Computed values

Calculations on GaAl2BSb4 (Pmm2) with WC yield a cell volume per atom of 26 A^3/atom.
With MACE-MPA-0+D3(BJ) (machine-learned potential), we obtain for K2NaVO8 (I-42m) a cell volume per atom of 14 A^3/atom.
Calculations on InGaAlAs3 (P3m1) (+3% uniaxial strain along [0001]) with r2SCAN yield a cell volume per atom of 25 A^3/atom.
With HSE06, we obtain for CaPdF5 (C2/c) a cell volume per atom of 15 A^3/atom.